Calculated properties

Q: What does r2SCAN give for Ta4Ni (#87) (keeping the Ta4Pd lattice)?
A: The mean distance to the nearest neighbour is 2.798 Å and the mean distance from the Ni site to its 14 nearest neighbours is 3.014 Å.

Task: estimate the PBEsol result for Si (Pm-3m) (+2.25% biaxial strain in the (001) plane, other dimensions held).
Answer: mean distance to the nearest neighbour 2.517 Å, shortest distance from Si to its first shell of neighbours 2.517 Å and longest distance from Si to its first shell of neighbours 2.574 Å

Task: estimate the r2SCAN result for WMo2TaO8 (#10) ([100]–[001] shear strain: +2.25%).
Answer: mean distance to the nearest neighbour 1.980 Å, shortest distance from Ta to its first shell of neighbours 2.016 Å and longest distance from Ta to its first shell of neighbours 2.018 Å

Task: estimate the r2SCAN result for Li7BiO6 (#146) (keeping the Li7NbO6 lattice).
Answer: mean distance to the nearest neighbour 1.874 Å and mean distance from the Bi site to its 6 nearest neighbours 2.092 Å

Task: estimate the r2SCAN result for Ba4SbAsBr2 (#119) (keeping the Sr4SbAsBr2 lattice).
Answer: mean distance to the nearest neighbour 3.195 Å and mean distance from the Ba site to its 6 nearest neighbours 3.270 Å

Q: What does r2SCAN give for PbZn6Te7 (#160) (keeping the CdZn6Te7 lattice)?
A: The mean distance to the nearest neighbour is 2.639 Å and the mean distance from the Pb site to its 4 nearest neighbours is 3.059 Å.

Q: What does r2SCAN give for nickel carbodiimide (#194) (keeping the PbCN2 lattice)?
A: The mean distance to the nearest neighbour is 1.598 Å and the mean distance from the Ni site to its 6 nearest neighbours is 2.635 Å.

Task: estimate the r2SCAN result for HgZn4Te5 (#160) (uniaxial ε_[0001] = +2%, ε⊥ = 0).
Answer: mean distance to the nearest neighbour 2.689 Å, shortest distance from Te to its first shell of neighbours 2.665 Å and longest distance from Te to its first shell of neighbours 2.835 Å

Task: estimate the rVV10 result for NdOI (#129) (keeping the NdOAt lattice).
Answer: mean distance to the nearest neighbour 2.739 Å and mean distance from the I site to its 17 nearest neighbours 3.950 Å

Task: estimate the r2SCAN result for orthorhombic PdSn (uniaxial ε_[010] = +1.6%, ε⊥ = 0).
Answer: mean distance to the nearest neighbour 2.677 Å, shortest distance from Sn to its first shell of neighbours 2.677 Å and longest distance from Sn to its first shell of neighbours 2.828 Å

Task: estimate the PBEsol result for Lu2NO (R-3m) (on the lattice of Sc2NO).
Answer: mean distance to the nearest neighbour 2.214 Å and mean distance from the Lu site to its 6 nearest neighbours 2.224 Å

Q: What does r2SCAN give for La3PbN2 (#139) (keeping the La3SnN2 lattice)?
A: The mean distance to the nearest neighbour is 2.629 Å and the mean distance from the Pb site to its 22 nearest neighbours is 3.937 Å.

Task: estimate the r2SCAN result for Au5Zn (#189) (uniaxial ε_[0001] = -1.5%, ε⊥ = 0).
Answer: mean distance to the nearest neighbour 2.840 Å, shortest distance from Au to its first shell of neighbours 2.813 Å and longest distance from Au to its first shell of neighbours 2.908 Å

Task: estimate the r2SCAN result for stannite-type Cu2HgSnSe4 (under biaxial strain of +2% in the (001) plane, other dimensions fixed).
Answer: mean distance to the nearest neighbour 2.509 Å, shortest distance from Cu to its first shell of neighbours 2.456 Å and longest distance from Cu to its first shell of neighbours 2.456 Å

Task: estimate the PBEsol result for Co3Al2 (#123) (under biaxial strain of +1.5% in the (001) plane, other dimensions fixed).
Answer: mean distance to the nearest neighbour 2.454 Å, shortest distance from Al to its first shell of neighbours 2.463 Å and longest distance from Al to its first shell of neighbours 2.473 Å

Q: What does r2SCAN give for K2TaNbO6 (Cm) (+2% uniaxial strain along [001], other dimensions held)?
A: The mean distance to the nearest neighbour is 2.085 Å and the shortest distance from O to its first shell of neighbours is 1.880 Å.

Q: What does r2SCAN+rVV10 give for Ge5Te6 (#166) (under biaxial strain of +2% in the (0001) plane, other dimensions fixed)?
A: The mean distance to the nearest neighbour is 2.857 Å, the shortest distance from Te to its first shell of neighbours is 2.806 Å and the longest distance from Te to its first shell of neighbours is 3.214 Å.

Q: What does HSE06 give for Cd3Zn3Se5Te (#156) (under biaxial strain of +1.6% in the (0001) plane, other dimensions fixed)?
A: The mean distance to the nearest neighbour is 2.565 Å, the shortest distance from Se to its first shell of neighbours is 2.481 Å and the longest distance from Se to its first shell of neighbours is 2.679 Å.

Task: estimate the HSE06 result for tellurium (#152) ([11-20]–[1-100] shear strain: +5.4%) (remark: doubtful: the cell may not be fully relaxed).
Answer: mean distance to the nearest neighbour 2.790 Å, shortest distance from Te to its first shell of neighbours 2.787 Å and longest distance from Te to its first shell of neighbours 2.802 Å

Q: What does r2SCAN give for tetragonal triuranium silicide (under biaxial strain of +2.4% in the (100) plane, other dimensions fixed)?
A: The mean distance to the nearest neighbour is 2.901 Å, the shortest distance from U to its first shell of neighbours is 2.876 Å and the longest distance from U to its first shell of neighbours is 3.240 Å.

Task: estimate the HSE06+D3 result for Zr5SSe9 (#156) (under biaxial strain of -3% in the (0001) plane, other dimensions fixed).
Answer: mean distance to the nearest neighbour 2.642 Å, shortest distance from Zr to its first shell of neighbours 2.540 Å and longest distance from Zr to its first shell of neighbours 2.670 Å

Q: What does r2SCAN+D3(BJ) give for ZrTiTe4 (#10) (under biaxial strain of +2.4% in the (100) plane, other dimensions fixed)?
A: The mean distance to the nearest neighbour is 2.826 Å, the shortest distance from Zr to its first shell of neighbours is 2.898 Å and the longest distance from Zr to its first shell of neighbours is 2.903 Å.

Q: What does r2SCAN give for ZrWCrC (#187) (keeping the ZrTaCrC lattice)?
A: The mean distance to the nearest neighbour is 2.320 Å and the mean distance from the W site to its 12 nearest neighbours is 3.041 Å.

Q: What does HSE06 give for Au2AlBSe4 (#82) (keeping the Ag2AlBSe4 lattice)?
A: The mean distance to the nearest neighbour is 2.268 Å and the mean distance from the Au site to its 4 nearest neighbours is 2.649 Å.